DFT results

Within PBE, orthorhombic Ti₂TaNbO₈ [Immm, No. 71] is found to have a near-Fermi-level density of states (DOS, window half-width ≈ 0.4 eV) of 0.476 states/eV per atom, a spin polarization near E_F of 41.92 %, a largest local spin magnetic moment μ_spin of 0.406 μ_B and an enthalpy of mixing ΔH_mix from the Cmmm end members TiNbO₄ and TiTaO₄ of -3.197 meV per atom. Ag substituting for Cu (3-fold site) in covellite CuS [P63/mmc] (16.7% Ag) was studied in PBE, where its near-Fermi-level density of states (DOS, window half-width ≈ 0.4 eV) equals 0.327 states/eV per atom. Hf_Y in AlB2-type YB₂ (1 out of 8) was studied in LDA, where its near-Fermi-level density of states (DOS, window half-width ≈ 0.4 eV) equals 0.317 states/eV per atom. Within WC, O_S in hexagonal TaPbS₂ [P6₃/mmc, No. 194] (doped with 6.25% oxygen) is found to have a near-Fermi-level density of states (DOS, window half-width ≈ 0.4 eV) of 0.280 states/eV per atom. Within PW91, MoOSe [P213] (remark: doubtful: the average over energy may be far from the value at the Fermi level itself, and can even change the other way) is found to have a near-Fermi-level density of states (DOS, window half-width ≈ 0.4 eV) of 0.838 states/eV per atom. Within PBEsol, rhombohedral LiAgFeNi₃O₈ [R3m, No. 160] is found to have a near-Fermi-level density of states (DOS, window half-width ≈ 0.4 eV) of 0.487 states/eV per atom, a spin polarization near E_F of -59.41 % and a largest local spin magnetic moment μ_spin of 1.277 μ_B. A neutral Si vacancy (next to 1 Mo, 5 Si and 4 W) in W3MoGeSi7 [Amm2] (24-atom cell) was studied in SCAN, where its near-Fermi-level density of states (DOS, window half-width ≈ 0.4 eV) equals 0.327 states/eV per atom. Within r2SCAN, monoclinic GeSiCSn [Pm, No. 6] is found to have a near-Fermi-level density of states (DOS, window half-width ≈ 0.4 eV) of 0.081 states/eV per atom. Within PBE, rhombohedral GaAl [R3̄m, No. 166] (remark: doubtful) is found to have a near-Fermi-level density of states (DOS, window half-width ≈ 0.4 eV) of 0.387 states/eV per atom. Within PBE, rhombohedral BaHfPt₂Bi₂ [R3m, No. 160] is found to have a near-Fermi-level density of states (DOS, window half-width ≈ 0.4 eV) of 0.315 states/eV per atom. Zn_Ge (next to 1 Ge, 4 Si and 5 W) in monoclinic W₃MoGe₃Si₅ [Cm, No. 8] (doped with 16.7% zinc) was studied in LAK, where its near-Fermi-level density of states (DOS, window half-width ≈ 0.4 eV) equals 0.235 states/eV per atom. fcc La [Fm3̄m, No. 225] was studied in r2SCAN+SOC, where its near-Fermi-level density of states (DOS, window half-width ≈ 0.4 eV) equals 1.608 states/eV per atom. Within PBEsol, Bi_Sn in hexagonal Fe₃Sn [P6₃/mmc, No. 194] (1 out of 6) is found to have a near-Fermi-level density of states (DOS, window half-width ≈ 0.4 eV) of 0.756 states/eV per atom, a spin polarization near E_F of -17.57 %, a total spin moment m_s of the cell of 40.77 μ_B and a largest local spin magnetic moment μ_spin of 2.285 μ_B. Sc2ZrAs2Se2 [Pmmm] was studied in LDA, where its near-Fermi-level density of states (DOS, window half-width ≈ 0.4 eV) equals 0.360 states/eV per atom. A neutral Ge-on-Si antisite (next to 1 Ge, 4 Si and 5 W) in W2GeSi3 [Cmmm] (24-atom cell) was studied in PBEsol, where its near-Fermi-level density of states (DOS, window half-width ≈ 0.4 eV) equals 0.169 states/eV per atom. P substituting for Cl in ZrCl3 [P63/mcm] (1 in 18) was studied in LDA (remark: doubtful), where its near-Fermi-level density of states (DOS, window half-width ≈ 0.4 eV) equals 0.130 states/eV per atom. SnSi5Ge5C [Pm] was studied in PBEsol, where its near-Fermi-level density of states (DOS, window half-width ≈ 0.4 eV) equals 0.123 states/eV per atom, its highest zone-center phonon frequency of the computed cell equals 589.1 cm⁻¹ and its enthalpy of mixing ΔH_mix from the Pm end members SnSi₅Ge₆ and SnSi₅C₆ equals 188.0 meV per atom. Within PBEsol, Va_N[0] in hexagonal Ta₂NbN₃ [P6̄, No. 174] (supercell of 36 atoms) is found to have a near-Fermi-level density of states (DOS, window half-width ≈ 0.4 eV) of 0.199 states/eV per atom. Within PBEsol, orthorhombic ZrTi₃Si₈ [C222, No. 21] is found to have a near-Fermi-level density of states (DOS, window half-width ≈ 0.4 eV) of 0.347 states/eV per atom. A sheet of TaSn2S5Se was studied in r2SCAN, where its near-Fermi-level density of states (DOS, window half-width ≈ 0.4 eV) equals 0.207 states/eV per atom. Within PBE, Va_Si[0] (next to 2 Ni, 2 Ru and 6 Si) in orthorhombic RuNi₃Si₈ [Cmmm, No. 65] (supercell of 24 atoms) is found to have a near-Fermi-level density of states (DOS, window half-width ≈ 0.4 eV) of 0.302 states/eV per atom. As_Ge (site 4 of 4) in triclinic W₅Ge₄Si₆ [P1, No. 1] (1 out of 8) was studied in PBEsol, where its near-Fermi-level density of states (DOS, window half-width ≈ 0.4 eV) equals 0.203 states/eV per atom. Va_Mo[0] (site 1 of 2) in orthorhombic NbWMo₂S₈ [Pmm2, No. 25] (supercell of 24 atoms) was studied in LDA (remark: doubtful: the cell, or its vacuum, may be too small for this result), where its near-Fermi-level density of states (DOS, window half-width ≈ 0.4 eV) equals 0.185 states/eV per atom. hexagonal LaCu₂ [P6/mmm, No. 191] was studied in PBE, where its near-Fermi-level density of states (DOS, window half-width ≈ 0.4 eV) equals 0.649 states/eV per atom.